Simulation summary

Calculations on a neutral H interstitial in MgHfB4 [Pmmm] (24-atom cell, from the pure elements) with PET-OMAD-S (machine-learned potential) yield a formation enthalpy of 0.81 eV.

Calculations on B2 MnV(110) (thickness t = 6.1 Å) with GGA-PBE (remark: doubtful) yield a calculated E_gap of 0.00 eV.